| formula | symmetry | system | theory | remark | specific surface energy [J m-2] |
|---|---|---|---|---|---|
| TaAu₅ (100) | C2/m, No. 12 | 6.0 Å thick layer | EAM (force field) | - | 0.71 |
| Cd₂Hg₂SSe₃ (112̄0) | P3m1, No. 156 | 6.4 Å thick layer | r2SCAN | - | 0.27 |
| YHf₅N₆ (010) | C2/m, No. 12 | 9.6 Å thick layer | r2SCAN | - | 3.17 |
| TaMn (110) | Pm3̄m, No. 221 | 6.4 Å thick layer | HSE06 | doubtful: it includes the strain energy of another functional's geometry | 2.35 |
| SrRhF₆ (112̄0) | R3̄m, No. 166 | 7.2 Å thick layer | r2SCAN+D3(BJ) | - | 0.25 |
| Ru₄CoAl₅ (110) | P4/mmm, No. 123 | 6.3 Å thick layer | PET-OMat-S (machine-learned potential) | - | 2.09 |
| TlCuHfS₃ (110) | Cmcm, No. 63 | 3.5 Å thick layer | vdW-DF3-opt2 | doubtful: it includes the strain energy of another functional's geometry | 0.96 |
| Ta₂W₂C₃Si (010) | C2/m, No. 12 | 7.7 Å thick layer | HSE06 | doubtful: it includes the strain energy of another functional's geometry | 2.47 |
| Ca₂Mg₃Ag (101̄0) | P6₃/mmc, No. 194 | 10.5 Å thick layer | r2SCAN+D4 | doubtful: it includes the strain energy of another functional's geometry | 0.70 |
| Y₂ZnAl (110) | Fm3̄m, No. 225 | 5.0 Å thick layer | PBEsol | - | 1.24 |
| KCN (001) | Pmmn, No. 59 | 10.5 Å thick layer | N12-SX | doubtful: it includes the strain energy of another functional's geometry | 0.30 |
| HfNiGe | P63mc | (10-10) surface, 7.0 Å film | r2SCAN | - | 2.37 |